Simulation summary

Cu3Sn (P63/mmc), +1% biaxial strain in the (0001) plane by PBEsol => density of states within about 0.2 eV of the Fermi energy 0.287 states/eV per atom, ΔE vs. the undeformed cell 1.508 meV atom⁻¹, ⟨σ∥⟩ (tension positive) 1.757 GPa